We ran LAK on r2SCAN geometries on a Zn atom (with a share of the trapped electrons; neighbours O at 1.92, 2.03 and 2.25 Å; nearest metal Ga at 2.37 Å; 2.36 Å from the defect) at interstitial H (charge -1; as a hydroxyl; nearest metals Zn at 2.3 Å, Zn at 2.4 Å, Zn at 2.4 Å, Zn at 2.7 Å and Ga at 2.9 Å) in amorphous gallium-zinc oxide (1:2 Ga:Zn) (remark: such values missed their lab check; a learned potential made the glass; it may ionize in a larger cell; metals trap two of the electrons, and in HSE06 such forms are almost never as stable as charge +1; includes a lasting rearrangement of the glass) and found that its ⁶⁷Zn quadrupole coupling constant (C_Q) is -26.7 MHz and its quadrupolar asymmetry is 0.74.

When a Zn atom (bonded to 4 O; 2.63 Å from the defect) at an O vacancy holding two H (charge +2; as one H on metal and a hydroxyl; the missing O was bonded to 1 In and 3 Zn; nearest metals Zn at 1.9 Å, Zn at 2.0 Å, In at 2.2 Å, Zn at 2.2 Å and Zn at 2.8 Å) in amorphous In-Zn oxide (In:Zn = 1:2) is calculated with LAK on r2SCAN geometries (remark: such values missed their lab check; a learned potential made the glass; the sign means little, as η is near 1), the ⁶⁷Zn quadrupole coupling constant (C_Q) is -15.9 MHz.

When a Zn atom (bonded to 4 O; 2.56 Å from the defect) at interstitial H (charge +1; as a hydroxyl; nearest metals Zn at 2.5 Å, Zn at 2.6 Å, In at 2.8 Å, In at 2.8 Å and In at 3.2 Å) in amorphous phase of In-Ga-Zn-O with 2:1:2 cation stoichiometry is calculated with DFT (r2SCAN) (remark: such values missed their lab check; a learned potential made the glass; includes a lasting rearrangement of the glass), the ⁶⁷Zn quadrupole coupling constant (C_Q) is 27.2 MHz and the quadrupolar asymmetry is 0.21.

We ran HSE06 on r2SCAN geometries on a Zn atom (bonded to 4 O; 3.09 Å from the defect) at an O vacancy holding one H (charge +1; as H on metal; the missing O was bonded to 2 Ga and 1 Zn; nearest metals Ga at 1.8 Å, Zn at 2.2 Å, Ga at 2.9 Å, Zn at 3.1 Å and Zn at 3.2 Å) in amorphous phase of In-Ga-Zn-O with 1:1:2 cation stoichiometry (remark: such values missed their lab check; a learned potential made the glass; includes a lasting rearrangement of the glass) and found that its ⁶⁷Zn quadrupole coupling constant (C_Q) is -16.5 MHz.

We ran DFT (r2SCAN) on a Zn atom (bonded to 4 O; 3.44 Å from the defect) at interstitial H (charge -1; as a hydroxyl; nearest metals Zn at 2.5 Å, In at 2.6 Å, Zn at 2.9 Å, In at 2.9 Å and Zn at 3.4 Å) in amorphous phase of In-Ga-Zn-O with 1:1:4 cation stoichiometry (remark: such values missed their lab check; a learned potential made the glass; metals trap two of the electrons, and in HSE06 such forms are almost never as stable as charge +1; includes a lasting rearrangement of the glass; the sign means little, as η is near 1) and found that its ⁶⁷Zn quadrupole coupling constant (C_Q) is -20.0 MHz and its quadrupolar asymmetry is 0.95.

When a Zn atom (bonded to 4 O; 3.71 Å from the defect) at an O vacancy (charge +2; the missing O was bonded to 3 Ga; nearest metals Ga at 1.5 Å, Ga at 2.0 Å, Ga at 2.8 Å, Ga at 3.0 Å and Ga at 3.4 Å) in amorphous gallium-zinc oxide (5:1 Ga:Zn) is calculated with HSE06 on r2SCAN geometries (remark: such values missed their lab check; a learned potential made the glass; the sign means little, as η is near 1), the ⁶⁷Zn quadrupole coupling constant (C_Q) is 38.8 MHz.

When a Zn atom (bonded to 4 O at 1.84 to 2.24 Å) in amorphous phase of In-Ga-Zn-O with 1:3:6 cation stoichiometry (sample 8, generated by quenching, no defect introduced) is calculated with DFT (r2SCAN) (remark: such values missed their lab check; a learned potential made the glass), the ⁶⁷Zn quadrupole coupling constant (C_Q) is -37.2 MHz and the quadrupolar asymmetry is 0.78.

When a Zn atom (bonded to 4 O; 3.01 Å from the defect) at an O vacancy (charge +2; the missing O was bonded to 1 Ga and 3 Zn; nearest metals Zn at 2.0 Å, Zn at 2.4 Å, Zn at 2.6 Å, Ga at 2.6 Å and Zn at 3.0 Å) in amorphous gallium-zinc oxide (1:5 Ga:Zn) is calculated with DFT (r2SCAN) (remark: such values missed their lab check; a learned potential made the glass), the ⁶⁷Zn quadrupole coupling constant (C_Q) is -24.2 MHz and the quadrupolar asymmetry is 0.39.

When a Zn atom (bonded to 4 O; 3.18 Å from the defect) at interstitial H (charge -1; as H on metal; nearest metals In at 1.9 Å, In at 2.0 Å, Ga at 2.7 Å, In at 3.1 Å and Zn at 3.2 Å) in amorphous phase of In-Ga-Zn-O with 2:3:1 cation stoichiometry is calculated with DFT (r2SCAN) (remark: such values missed their lab check; a learned potential made the glass; usually not the lowest form at this charge; includes a lasting rearrangement of the glass), the ⁶⁷Zn quadrupole coupling constant (C_Q) is 20.1 MHz and the quadrupolar asymmetry is 0.45.

When a Zn atom (bonded to 3 O; to 4 O without the defect; 1.68 Å from the defect) at an O vacancy with one H 2.1 Å away (charge -1; as H on metal; the missing O was bonded to 2 In and 2 Zn; the metals nearest to the vacant site are Zn at 1.7 Å, In at 2.0 Å, Zn at 2.3 Å, In at 2.6 Å and Zn at 2.6 Å) in amorphous indium-zinc oxide (1:3 In:Zn) is calculated with HSE06 on r2SCAN geometries (remark: such values missed their lab check; a learned potential made the glass; it may ionize in a larger cell; metals trap two of the electrons, and in HSE06 such forms are almost never as stable as charge +1), the ⁶⁷Zn quadrupole coupling constant (C_Q) is 15.7 MHz.

When a Zn atom (neighbours O at 1.95, 1.95, 1.97 and 2.09 Å; nearest metal In at 2.85 Å; 2.23 Å from the defect) at an O vacancy (charge +2; the missing O was bonded to 2 In and 2 Zn; nearest metals In at 2.1 Å, Zn at 2.2 Å, In at 2.6 Å, Zn at 2.8 Å and In at 3.4 Å) in amorphous phase of In-Ga-Zn-O with 5:1:3 cation stoichiometry is calculated with DFT (r2SCAN) (remark: such values missed their lab check; a learned potential made the glass), the ⁶⁷Zn quadrupole coupling constant (C_Q) is 21.5 MHz and the quadrupolar asymmetry is 0.70.

We ran DFT (r2SCAN) on a Zn atom (bonded to 3 O; to 5 O without the defect; 2.27 Å from the defect) at an O vacancy with one H 4.0 Å away (charge +1; as H on metal; the missing O was bonded to 1 In and 2 Zn; the metals nearest to the vacant site are Zn at 1.8 Å, In at 2.2 Å, Zn at 2.3 Å, In at 2.8 Å and Ga at 3.1 Å) in a-InGaZnO4 model prepared by cooling at 270 K/ps (remark: such values missed their lab check; a learned potential made the glass; includes a lasting rearrangement of the glass) and found that its ⁶⁷Zn quadrupole coupling constant (C_Q) is 48.2 MHz and its quadrupolar asymmetry is 0.56.

When a Zn atom (bonded to 3 O; to 4 O without the defect; 1.68 Å from the defect) at an O vacancy (charge 0; the missing O was bonded to 2 Ga and 1 Zn; nearest metals Ga at 1.6 Å, Zn at 1.7 Å, Ga at 2.2 Å, Ga at 2.6 Å and In at 3.3 Å) in amorphous phase of In-Ga-Zn-O with 1:4:1 cation stoichiometry is calculated with DFT (r2SCAN) (remark: such values missed their lab check; a learned potential made the glass; the sign means little, as η is near 1), the ⁶⁷Zn quadrupole coupling constant (C_Q) is 17.6 MHz and the quadrupolar asymmetry is 0.93.

When a Zn atom (bonded to 3 O and 1 H; to 4 O without the defect; 2.21 Å from the defect) at interstitial H (charge -1; as H on metal; nearest metals Ga at 1.6 Å, Zn at 2.2 Å, Zn at 2.6 Å, Ga at 3.1 Å and Ga at 3.2 Å) in amorphous phase of In-Ga-Zn-O with 1:2:1 cation stoichiometry is calculated with HSE06 on r2SCAN geometries (remark: such values missed their lab check; a learned potential made the glass; usually not the lowest form at this charge; includes a lasting rearrangement of the glass), the ⁶⁷Zn quadrupole coupling constant (C_Q) is 38.4 MHz.

We ran HSE06 on r2SCAN geometries on a Zn atom (bonded to 4 O at 1.90 to 2.15 Å) in amorphous gallium-zinc oxide (2:1 Ga:Zn) (sample 3, generated by quenching, no defect introduced) (remark: such values missed their lab check; a learned potential made the glass; the sign means little, as η is near 1) and found that its ⁶⁷Zn quadrupole coupling constant (C_Q) is 21.2 MHz.

We ran HSE06 on r2SCAN geometries on a Zn atom (bonded to 5 O at 2.01 to 2.17 Å) in amorphous phase of In-Ga-Zn-O with 5:1:6 cation stoichiometry (sample 6, generated by quenching, no defect introduced) (remark: such values missed their lab check; a learned potential made the glass) and found that its ⁶⁷Zn quadrupole coupling constant (C_Q) is 14.9 MHz.

When a Zn atom (bonded to 3 O at 1.88 to 1.99 Å) in amorphous phase of In-Ga-Zn-O with 2:1:3 cation stoichiometry (sample 3, generated by quenching, no defect introduced) is calculated with HSE06 on r2SCAN geometries (remark: such values missed their lab check; a learned potential made the glass), the ⁶⁷Zn quadrupole coupling constant (C_Q) is 50.1 MHz.

We ran LAK on r2SCAN geometries on a Zn atom (bonded to 5 O; 2.59 Å from the defect) at interstitial H (charge -1; as a hydroxyl; nearest metals Zn at 2.4 Å, Zn at 2.4 Å, Zn at 2.4 Å, Zn at 2.6 Å and Zn at 2.7 Å) in amorphous indium-zinc oxide (1:5 In:Zn) (remark: such values missed their lab check; a learned potential made the glass; metals trap two of the electrons, and in HSE06 such forms are almost never as stable as charge +1; includes a lasting rearrangement of the glass) and found that its ⁶⁷Zn quadrupole coupling constant (C_Q) is 18.2 MHz.

We ran HSE06 on r2SCAN geometries on a Zn atom (bonded to 5 O; 3.99 Å from the defect) at an O vacancy (charge 0; the missing O was bonded to 2 Ga and 1 Zn; nearest metals Ga at 1.5 Å, Ga at 1.5 Å, Zn at 2.0 Å, Ga at 2.9 Å and Zn at 3.5 Å) in amorphous In-Ga-Zn oxide (In:Ga:Zn = 1:3:2) (remark: such values missed their lab check; a learned potential made the glass) and found that its ⁶⁷Zn quadrupole coupling constant (C_Q) is 20.8 MHz.

When a Zn atom (bonded to 4 O; to 5 O without the defect; 3.81 Å from the defect) at interstitial H (charge +1; as a hydroxyl; nearest metals Zn at 2.2 Å, In at 2.6 Å, In at 2.7 Å, In at 2.7 Å and In at 2.9 Å) in amorphous indium-zinc oxide (1:1 In:Zn) is calculated with LAK on r2SCAN geometries (remark: such values missed their lab check; a learned potential made the glass), the ⁶⁷Zn quadrupole coupling constant (C_Q) is 19.4 MHz.

We ran HSE06 on r2SCAN geometries on a Zn atom (bonded to 4 O at 1.87 to 2.20 Å) in amorphous indium-zinc oxide (5:1 In:Zn) (sample 6, generated by quenching, no defect introduced) (remark: such values missed their lab check; a learned potential made the glass) and found that its ⁶⁷Zn quadrupole coupling constant (C_Q) is 39.7 MHz.

We ran DFT (r2SCAN) on a Zn atom (bonded to 4 O at 1.88 to 2.05 Å) in amorphous Ga-Zn oxide (Ga:Zn = 1:1) (defect-free, quenched sample 3) (remark: such values missed their lab check; a learned potential made the glass) and found that its ⁶⁷Zn quadrupole coupling constant (C_Q) is 16.4 MHz and its quadrupolar asymmetry is 0.45.

When a Zn atom (bonded to 4 O at 1.87 to 2.06 Å) in amorphous indium-zinc oxide (2:1 In:Zn) (sample 6, generated by quenching, no defect introduced) is calculated with HSE06 on r2SCAN geometries (remark: such values missed their lab check; a learned potential made the glass), the ⁶⁷Zn quadrupole coupling constant (C_Q) is 23.2 MHz.

We ran DFT (r2SCAN) on a Zn atom (bonded to 5 O at 1.95 to 2.34 Å) in amorphous phase of In-Ga-Zn-O with 3:1:1 cation stoichiometry (sample 6, generated by quenching, no defect introduced) (remark: such values missed their lab check; a learned potential made the glass) and found that its ⁶⁷Zn quadrupole coupling constant (C_Q) is 21.7 MHz and its quadrupolar asymmetry is 0.61.